Calculated properties

When the (11-20) surface plane of barium zinc germanide BaZnGe in P6_3/mmc, No. 194 (thickness t = 6.6 Å) is calculated with PBEsol, the work function is 3.33 eV.